DFT results

With transition-state theory on HSE06-D3(BJ)//r2SCAN+rVV10, we obtain for the reaction O-H* + Ru(tmm)(CO)3 → O-Ru(CO)3(tmm·H)* (Ru(tmm)(CO)3 = tricarbonyl(trimethylenemethane)ruthenium) at a full inhibitor layer of tris(dimethylamino)(methyl)silane (bound by SiMe(NMe2)3 + H* → SiC5H15N2* + C2H7N; 0.7 per nm²) on methylated amorphous SiO2 (a model of SiOCH), with 2.8 Si-CH3 and 1.4 OH per nm² (1.45 nm² cell, gas at 10 Pa) (remark: not checked against measurements; one patch of a glass that a learned potential made; the slab may have a lower form; with estimated vibrations) a log10(k/s⁻¹) from the adsorbed state at 250 °C of -4.9.

With transition-state theory on optB88-vdW//r2SCAN+rVV10, we obtain for the reaction Mo(cht)(CO)2* + H2 → MoH(cht)(CO)2* + H* (with that H on an atom that held the fragment) on Mo(cht)(CO)<sub>2</sub>* on a-Si<sub>3</sub>N<sub>4</sub> (4.3 NH<sub>2</sub> and 4.3 NH per nm²), formed via Mo(cht)(CO)<sub>3</sub> → Mo(cht)(CO)<sub>2</sub>* + CO (1.16 nm² periodic slab, gas held at 10 Pa) (remark: not checked against measurements; a lower path may exist; its edge-sharing tetrahedra may be unusually reactive; one patch of a glass that a learned potential made; the adsorbed and transition states count from slightly different forms of the surface; the reference surface relaxed to a lower form; the slab has a lower form; with estimated vibrations) a log10(k/s⁻¹) from the adsorbed state at 250 °C of 1.0.